{"compound": "ordered Hf₀.₅Zr₀.₅O₂", "space_group": "Pc, #7", "system": "Sr_Hf-Ta_Hf associate, polar orthorhombic phase, Hf and Zr in alternate (001) planes, charge -2, spin 1/2, about C1 symmetry, nucleus: Sr with 8 O at 2.26 to 3.08 Å, part of the defect, 3.52 Å from the atom with the most spin", "method": "PBEsol on HSE06 geometries", "remark": "the sign means little, as η is near 1", "quadrupole coupling eQVzz/h of ⁸⁷Sr [MHz]": -44.5}